Calculated properties

Compound & Symmetry & System & Theory & Remark & Result \\
\hline
NiPO4 & I4_1/a, No. 88 & pressure: 6 GPa & hybrid DFT (HSE06) & doubtful & theoretical bandgap 1.5 eV \\
ZrTi$_{2}$VC$_{4}$ & C2/m & under biaxial strain of -1.2% in the (001) plane & DFT (LDA) & doubtful: the average over energy may be far from the value at the Fermi level itself, and can even change the other way & density of states within about 0.2 eV of the Fermi energy 0.279 states/eV per atom \\